Y2Pt2Si3 (Cmcm) was studied in r²SCAN, where its small-sphere absorption in water over the 400–700 nm range equals 13 μm²/μm³ and its small-sphere absorption in water over the 700–1350 nm range equals 4.8 μm²/μm³.

Within r²SCAN, CoCuSb2 (No. 164) is found to have a small-sphere absorption in water over the 400–700 nm range of 15 μm²/μm³ and a small-sphere absorption in water over the 700–1350 nm range of 5.0 μm²/μm³.

Sc2HfNi4Ge4 (No. 71) was studied in r²SCAN, where its small-sphere absorption in water over the 400–700 nm range equals 14 μm²/μm³ and its small-sphere absorption in water over the 700–1350 nm range equals 4.9 μm²/μm³.

Sr2PdAuGa4 (Amm2) was studied in r²SCAN, where its small-sphere absorption in water over the 400–700 nm range equals 22 μm²/μm³ and its small-sphere absorption in water over the 700–1350 nm range equals 5.7 μm²/μm³.

Within r²SCAN, Zr2MoNi (P4/mmm) is found to have a small-sphere absorption in water over the 400–700 nm range of 12 μm²/μm³ and a small-sphere absorption in water over the 700–1350 nm range of 4.4 μm²/μm³.

PtCuAuZn (No. 47) was studied in r²SCAN, where its small-sphere absorption in water over the 400–700 nm range equals 19 μm²/μm³ and its small-sphere absorption in water over the 700–1350 nm range equals 4.1 μm²/μm³.

Ti3IrS6 (No. 148) was studied in r²SCAN, where its small-sphere absorption in water over the 400–700 nm range equals 17 μm²/μm³ and its small-sphere absorption in water over the 700–1350 nm range equals 9.8 μm²/μm³.

Y6P2Te3Se (No. 12) was studied in r2SCAN+rVV10, where its small-sphere absorption in water over the 400–700 nm range equals 15 μm²/μm³ and its small-sphere absorption in water over the 700–1350 nm range equals 16 μm²/μm³.